Simulation summary

* hexagonal cobalt monogermanide (P6₃/mmc): r2SCAN meta-GGA volume-normalised absorption cross-section of a small spherical particle in water over 400–700 nm 19 μm²/μm³, volume-normalised absorption cross-section of a small spherical particle in water over 700–1350 nm 6.1 μm²/μm³
* monoclinic Mg₇Ga₃ (C2/m): r2SCAN meta-GGA volume-normalised absorption cross-section of a small spherical particle in water over 400–700 nm 7.2 μm²/μm³, volume-normalised absorption cross-section of a small spherical particle in water over 700–1350 nm 2.4 μm²/μm³
* ZrRhCuGa (F-43m): r2SCAN meta-GGA volume-normalised absorption cross-section of a small spherical particle in water over 400–700 nm 11 μm²/μm³, volume-normalised absorption cross-section of a small spherical particle in water over 700–1350 nm 6.0 μm²/μm³
* tetragonal Mn₂Ni₉Ge (P4/mmm): r2SCAN meta-GGA volume-normalised absorption cross-section of a small spherical particle in water over 400–700 nm 13 μm²/μm³, volume-normalised absorption cross-section of a small spherical particle in water over 700–1350 nm 4.3 μm²/μm³
* monoclinic LaNi₉Si₃ (C2/m): r2SCAN meta-GGA volume-normalised absorption cross-section of a small spherical particle in water over 400–700 nm 18 μm²/μm³, volume-normalised absorption cross-section of a small spherical particle in water over 700–1350 nm 4.5 μm²/μm³
* monoclinic Zr₂Pd₄Au₃ (C2/m): r2SCAN meta-GGA volume-normalised absorption cross-section of a small spherical particle in water over 400–700 nm 11 μm²/μm³, volume-normalised absorption cross-section of a small spherical particle in water over 700–1350 nm 5.3 μm²/μm³
* tetragonal La₂NiAu₃Al₄ (P4̄m2): r2SCAN meta-GGA volume-normalised absorption cross-section of a small spherical particle in water over 400–700 nm 22 μm²/μm³, volume-normalised absorption cross-section of a small spherical particle in water over 700–1350 nm 6.7 μm²/μm³
* tetragonal Sc₂MgIn₂ (P4/mbm): r2SCAN meta-GGA volume-normalised absorption cross-section of a small spherical particle in water over 400–700 nm 23 μm²/μm³, volume-normalised absorption cross-section of a small spherical particle in water over 700–1350 nm 6.9 μm²/μm³
* Rh2InGa (P4/mmm): r2SCAN meta-GGA volume-normalised absorption cross-section of a small spherical particle in water over 400–700 nm 17 μm²/μm³, volume-normalised absorption cross-section of a small spherical particle in water over 700–1350 nm 6.7 μm²/μm³
* Mg3Pd12Te (P4/mmm): r2SCAN meta-GGA volume-normalised absorption cross-section of a small spherical particle in water over 400–700 nm 16 μm²/μm³, volume-normalised absorption cross-section of a small spherical particle in water over 700–1350 nm 4.7 μm²/μm³
* Zr5Ge2As (I4/mcm): r2SCAN meta-GGA volume-normalised absorption cross-section of a small spherical particle in water over 400–700 nm 14 μm²/μm³, volume-normalised absorption cross-section of a small spherical particle in water over 700–1350 nm 6.2 μm²/μm³
* La3Ni2Sn7 (Cmmm): r2SCAN meta-GGA volume-normalised absorption cross-section of a small spherical particle in water over 400–700 nm 15 μm²/μm³, volume-normalised absorption cross-section of a small spherical particle in water over 700–1350 nm 4.8 μm²/μm³
* Hf5RuZn4 (P4/mmm): r2SCAN meta-GGA volume-normalised absorption cross-section of a small spherical particle in water over 400–700 nm 13 μm²/μm³, volume-normalised absorption cross-section of a small spherical particle in water over 700–1350 nm 3.6 μm²/μm³
* YNi3Cu2 (P6/mmm): r2SCAN meta-GGA volume-normalised absorption cross-section of a small spherical particle in water over 400–700 nm 18 μm²/μm³, volume-normalised absorption cross-section of a small spherical particle in water over 700–1350 nm 3.9 μm²/μm³
* orthorhombic Y₆Ag₅Al (Cmmm): r2SCAN meta-GGA volume-normalised absorption cross-section of a small spherical particle in water over 400–700 nm 27 μm²/μm³, volume-normalised absorption cross-section of a small spherical particle in water over 700–1350 nm 8.4 μm²/μm³
* tetragonal Ca₂RhPd₃Ga₄ (P4̄m2): r2SCAN meta-GGA volume-normalised absorption cross-section of a small spherical particle in water over 400–700 nm 28 μm²/μm³, volume-normalised absorption cross-section of a small spherical particle in water over 700–1350 nm 4.1 μm²/μm³